Computed values

## pristine (10-10) facet of β-phase Si3N4, etch step *NH + HF(g) → F (on 1 Si) + *NH-H (HF splitting its H-F bond; once the site has reacted with 1 HF), 1.32 nm² surface cell
r²SCAN+rVV10 results
remark: the surface is metastable, as it has a lower form
N-H distance at the transition state (a bond that the reaction forms): 1.56 Å
fluorine–hydrogen separation in the transition state for the bond that breaks: 1.00 Å
lower bound for the imaginary wavenumber at the transition state: 453 cm-1